crystal  symmetry  functional  formation enthalpy [eV/atom]
LaB4C4  P-6m2, hexagonal  r²SCAN  -0.2
Mn2Al2Si  P-3m1  mBEEF  -0.2